RhBa₈As₃Br₄ (space group R3̄m, no. 166) by r²SCAN+rVV10 => hole effective mass m_h* in the (001) plane 4.3 mₑ, m_h* along c 6.8 mₑ
NH₄V₃O₈ (space group P2₁/m, no. 11) by r²SCAN+rVV10 => band gap pressure coefficient 19.8 meV/GPa, calculated derivative of the band gap with respect to ln V -0.55 eV, calculated volume deformation potential of the minimum direct band gap -0.29 eV, bulk modulus of elasticity 27.6 GPa
Ga₂Sr₂Ba (space group Cmc2₁, no. 36) by r²SCAN+rVV10 => stiffness coefficient c11 47.7 GPa, stiffness coefficient c12 12.0 GPa, stiffness coefficient c13 15.5 GPa, stiffness coefficient c22 39.1 GPa, stiffness coefficient c23 8.9 GPa, stiffness coefficient c33 22.7 GPa
zinc-blende GaSb (space group F4̄3m, no. 216) by r²SCAN+rVV10 => bulk modulus K 56 GPa; vs experimental value: bulk modulus 56.14 GPa (298 K, isothermal)
RbCeCl4 (space group Pnma) by r²SCAN+U => rubidium electric field gradient (V_zz) -2.80 ×10²¹ V/m², quadrupole asymmetry parameter for rubidium 0.72, magnitude of e²qQ/h at the Rb site 9.03 MHz, position of the highest-frequency peak in the rubidium NQR spectrum 4.89 MHz
Ni₂HfLaSi₂ (space group P3̄m1, no. 164) by r²SCAN => CIELAB lightness L* 72, CIE a* 2, b* coordinate in CIELAB colour space -1, C* 2
InCuBa₃ (space group C2/m, no. 12) by r²SCAN => average volume of barium atoms by Bader partitioning 41.0 Å^3, average volume of copper atoms by Bader partitioning 31.2 Å^3, average volume of indium atoms by Bader partitioning 59.0 Å^3
IrCoSi (space group P4/nmm, no. 129) by r²SCAN => real part of the dielectric constant at a wavelength of 633 nm 5.2, dielectric loss factor ε″ at 633 nm wavelength 27
C11H12N2O2 (space group P21) by r²SCAN+rVV10 => N 2p PDOS per atom integrated over occupied states 3.7, VBM-referenced center of mass of the occupied N 2p partial DOS -5.78 eV
SnTeSe₄ (space group C2/m, no. 12) by r²SCAN+rVV10 => B/G 1.84, v_l 3.06 km/s, shear wave velocity 1.72 km/s, mean acoustic wave velocity 1.91 km/s, θ_D 189 K, κ_min 0.40 W m⁻¹ K⁻¹
CuSeO₄·H₂O (space group P1̄, no. 2) by r²SCAN shifted to the HSE06 gap => E_onset (direct absorption, α = 1/μm) 4.39 eV, calculated offset of the absorption onset above the band gap 0.10 eV, E_onset (direct absorption, α = 10/μm) 4.47 eV, absorption coefficient at 589 nm from direct transitions 0.00 per μm, maximum theoretical PV efficiency for a 0.5-micrometer-thick absorber (direct absorption only) 0.0 %
ScPS₄ (space group P2₁/c, no. 14) by r²SCAN+rVV10 => scandium electric field gradient (V_zz) -1.48 ×10²¹ V/m², quadrupole asymmetry parameter for scandium 0.71, magnitude of e²qQ/h at the Sc site 7.89 MHz, position of the highest-frequency peak in the scandium NQR spectrum 1.60 MHz, phosphorus electric field gradient (V_zz) -1.69 ×10²¹ V/m², quadrupole asymmetry parameter for phosphorus 0.41
Y2RuSi2 (space group P4/mbm) by HSE => calculated energy band gap 0.0 eV
Pt₂Mn (space group I4₁/amd, no. 141) by r²SCAN => plasma energy ħω_p 3.30 eV, Fermi velocity v_F (rms) 4.30 ×10⁵ m/s, ρ_0λ product 21.7 ×10⁻¹⁶ Ω m², plasma frequency along the direction where it is lowest 2.08 eV, maximum plasma energy ħω_p 3.76 eV, resistivity scaling figure of merit ρλ for the best axis 16.6 ×10⁻¹⁶ Ω m²
Bi₂Ba₃ (space group R3̄c, no. 167) by r²SCAN+rVV10 => V/N 53 Å^3/atom
LaCa₇N₃ (space group P3m1, no. 156) by r²SCAN+rVV10 => stiffness coefficient c11 77.9 GPa, stiffness coefficient c12 31.3 GPa, stiffness coefficient c13 8.2 GPa, stiffness coefficient c33 79.2 GPa, stiffness coefficient c44 2.9 GPa, stiffness coefficient c14 2.9 GPa
MoBaF₆ (space group P1̄, no. 2) by r²SCAN+U => stiffness coefficient c44 35.2 GPa, stiffness coefficient c55 29.4 GPa, stiffness coefficient c66 32.1 GPa, stiffness coefficient c14 8.2 GPa, stiffness coefficient c15 -2.5 GPa, stiffness coefficient c16 -0.9 GPa
AgTlSeO₄ (space group I4̄, no. 82) by r²SCAN => density of states effective mass for electrons 9.6 mₑ, effective density of states at the conduction band edge at 300 K 7.4e+20 cm⁻³, energy separation to the next conduction band 1.44 eV, effective mass (holes) 1.8 mₑ, m_dh* 6.1 mₑ, valence-band effective DOS at 300 K 3.8e+20 cm⁻³
Pd₂MnTe₃ (space group P2₁/m, no. 11) by r²SCAN+rVV10 => formation energy per atom -0.3 eV per atom
MnCsBr₃ (space group P6₃/mmc, no. 194) by r²SCAN+U+rVV10 => stiffness coefficient c11 35.1 GPa, stiffness coefficient c12 11.9 GPa, stiffness coefficient c13 7.1 GPa, stiffness coefficient c33 46.0 GPa, stiffness coefficient c44 3.9 GPa; vs experimental value: C33 39.3 GPa (single crystal, 298 K, ultrasonic phase comparison), C44 2.9 GPa (single crystal, 298 K, ultrasonic phase comparison)
double perovskite TiMgNd₂O₆ by r²SCAN => average volume of neodymium atoms by Bader partitioning 15.8 Å^3, average volume of magnesium atoms by Bader partitioning 4.4 Å^3, average volume of titanium atoms by Bader partitioning 6.6 Å^3, average volume of oxygen atoms by Bader partitioning 12.8 Å^3
Ca4InSnN2 (space group Amm2) by r²SCAN => ⟨q_Bader⟩(Ca) 1.38 e, ⟨q_Bader⟩(In) -0.59 e, ⟨q_Bader⟩(Sn) -0.92 e, ⟨q_Bader⟩(N) -2.00 e
Pt₂RhCa₂ (space group Immm, no. 71) by r²SCAN => unscreened intraband plasma energy 3.94 eV, lowest unscreened intraband plasma energy over electric-field directions 1.62 eV, lowest plasmon energy 8.47 eV, negative of the ratio of the real to the imaginary part of the permittivity at 633 nm 0.01, total solar absorptance of an opaque surface 46 %, visible transmittance T_vis at a film thickness of 10 nm 30 %
Bi₂Rh (space group P2₁/c, no. 14) by r²SCAN => Fermi-level density of states 0.17 per eV per atom
Cr₂NaK₃O₈ (space group C2/c, no. 15) by r²SCAN => m_e* 7.00 mₑ
In₃AuPd₂Mg₃ (space group P6̄2m, no. 189) by r²SCAN => Fermi-level density of states 0.23 per eV per atom
Cd₂Ba₂As₂O (space group P6₃/mmc, no. 194) by HSE => calculated smallest direct gap 1.01 eV, calculated E_g^SOC 0.92 eV
C₁₂H₁₀Cu₂N₄O₈ (space group P2₁/c, no. 14) by r²SCAN+rVV10 => average volume of copper atoms by Bader partitioning 10.0 Å^3, average volume of carbon atoms by Bader partitioning 7.7 Å^3, average volume of oxygen atoms by Bader partitioning 15.9 Å^3, average volume of nitrogen atoms by Bader partitioning 12.4 Å^3, average volume of hydrogen atoms by Bader partitioning 5.7 Å^3
CaScSb (space group I4/mmm), 121Sb Mössbauer spectrum by r²SCAN+rVV10 => antimony isomer shift referenced to InSb 1.84 mm/s, antimony nuclear quadrupole coupling e²Qq 0.14 mm/s, antimony electric field gradient (V_zz) -0.32 ×10²¹ V/m², quadrupole asymmetry parameter for antimony 0.00
Al₄SrO₇ (space group Pmn2₁, no. 31) by HSE => calculated energy band gap 5.8 eV; vs experimental value: Al4SrO7 (C2/c): optical gap 5.11 eV (powder, doped with 15% Dy3+, combustion synthesis, UV absorption)
WNa₅O₄N (space group Cmc2₁, no. 36) by r²SCAN => energy above the ground-state hull 0.0 meV atom⁻¹, cohesive energy of the solid 4.40 eV per atom, theoretical density 4.20 g cm⁻³, DFT+SOC formation energy -1.714 eV per atom
NbZr₂Ge₆ (space group C222, no. 21) by r²SCAN => volume-normalized absorption cross section of a small nanosphere in water (400–700 nm) 9.8 μm²/μm³, volume-normalized absorption cross section of a small nanosphere in water (700–1350 nm) 3.8 μm²/μm³